Q: What does r2SCAN+rVV10 give for monoclinic PtIn<sub>7</sub>As<sub>8</sub>S<sub>32</sub> in C2 (remark: the magnetic order is undecided)?
A: The maximum local magnetic moment is 0.31 μ_B, the magnetic polarization J is 0.01 T and the energy of the lowest non-ferromagnetic order relative to the ferromagnetic state is 0.0 meV per magnetic atom.

Task: estimate the the study of a defect in DD-RSH-CAM (with r2SCAN's lattice and size correction) result for Al on Si's site in Ca3Si2O7 in P21/c.
Answer: donor ionisation energy E<sub>C</sub> − E<sub>D</sub> calculated with DD-RSH-CAM 5.75 eV, defect acceptor ionization energy E<sub>A</sub> − E<sub>V</sub> from DD-RSH-CAM 3.11 eV and distance of the deepest charge transition level from the closer band edge, calculated with DD-RSH-CAM 3.11 eV